Calculated properties

With LDA, we obtain for CoAuCuIn (F-43m) a calculated Eg of 0.00 eV.
Calculations on ordered Sn0.125Si0.875 (#215) (biaxially strained by +1% in the (001) plane) with GFN1-xTB (tight binding) (remark: without LO-TO splitting) yield a highest Γ-point phonon frequency of 436 cm-1.